DFT-r2SCAN predicts that intermetallic Sc2Pt9In [P4/mmm, No. 123] has a shear modulus of 86.5 GPa, a Young's modulus (Y) of 229 GPa, a Poisson ratio (ν) of 0.33, a calculated density of 17.1 g/cc, a bulk modulus (K) of 219 GPa and a Ranganathan–Ostoja-Starzewski anisotropy index of 0.23. r2SCAN+rVV10 gives Cs2AgGdBr6 [Fm-3m] a μ_Gd of 6.96 μB. DFT-HSE06 gives SrIrF6 (strontium iridium fluoride) [R-3, No. 148] a calculated band gap of 2.11 eV. r2SCAN+rVV10 predicts that Tl2Pb3HfSe6 (thallium lead hafnium selenide) [C2/m, No. 12] has an electric field gradient V_zz at Tl of 4.11 ×10²¹ V/m², an asymmetry parameter of the electric field gradient at Tl of 0.20, an electric field gradient V_zz at Hf of 9.43 ×10²¹ V/m², an asymmetry parameter of the electric field gradient at Hf of 0.11, a size of the Hf NMR quadrupolar coupling C_Q of 768 MHz and a position of the highest-frequency peak in the hafnium NQR spectrum of 164 MHz. r2SCAN+rVV10 predicts that K4HgP2 (potassium mercury phosphide) [R-3m, No. 166] has a CBM effective mass of 0.32 m_0. r2SCAN+rVV10 predicts that Ag1 Br3 S1 [P-1, No. 2] has an Ag 4d contribution to N(E_F) in states per eV per Ag atom of 0.38, a S 3p contribution to N(E_F) in states per eV per S atom of 0.13 and a Br 4p contribution to N(E_F) in states per eV per Br atom of 0.28. DFT-r2SCAN predicts that Ga3 Ge2 Pd1 Sc1 Y2 [Amm2, No. 38] has an unscreened Drude plasma frequency ħω_p of 3.27 eV, a minimum Drude plasma frequency over polarization directions of 3.08 eV, a lowest plasmon energy of 14.79 eV, a solar absorptivity of the opaque material of 46 %, a T_lum (film thickness 10 nm) of 21 % and a bandwidth of hyperbolic dispersion of 0.00 eV. DFT-r2SCAN predicts that intermetallic TiIr6Zn5 [Immm, No. 71] has an average Bader charge of Ti of 1.65 e, an average Bader charge of Ir of -0.77 e and an average Bader charge of Zn of 0.59 e.